First-principles data

compound  symmetry  method  remark  result
PaCI  P4/nmm  r2SCAN+rVV10  -  calculated band gap Eg of an isolated single layer 1.18 eV
CaSn(BO3)2  R-3  hybrid DFT (HSE06)  -  calculated minimum direct energy gap 6.24 eV
Ca5PtCd2  Fmmm  DFT (r2SCAN)  -  average volume per atom 30 Å³/atom
SrHgPb  P3m1  DFT (r2SCAN)  -  enthalpy of formation -0.6 eV per atom
P4S14  P-1  r2SCAN+D4  -  enthalpy of formation -0.1 eV per atom
BaSrTh2O6  P21/m  DFT (r2SCAN)  -  calculated E_gap 4.6 eV
TiMo6Mn  I4/mmm  DFT (r2SCAN)  -  enthalpy of formation 0.0 eV per atom
Tl3TaS4  P-43n  r2SCAN+rVV10  -  density 5.97 g/cm3; energy relative to competing phases 124 meV per atom; atomisation energy per atom 4.13 eV per atom
CsLaCdTe3  Cmcm  r2SCAN+rVV10  -  net spin moment 0.0 μ_B/atom
Fe3VO6  Pna21  r2SCAN+U  -  average volume per atom 11 Å³/atom
CsAtF  I4/mmm  r2SCAN+rVV10  -  calculated E_gap 1.5 eV
LiNi2Be  Fm-3m  DFT (r2SCAN)  -  shear modulus 81 GPa; Young modulus 204 GPa
K4Ra2SnAs4  Cc  DFT (r2SCAN)  -  enthalpy of formation -0.8 eV per atom
T′-neodymium cuprate  I4/mmm  r2SCAN+rVV10  4f levels left out  calculated E_gap 0.3 eV
cobalt tetrafluoride  C2/c  r2SCAN+U  -  density 3.89 g/cm3; energy relative to competing phases 33 meV per atom
TiMn4Cu2Sn  I4/mmm  r2SCAN+rVV10  -  density 7.21 g/cm3; atomisation energy per atom 3.84 eV per atom; total density of states (TDOS) at EF 0.577 per eV per atom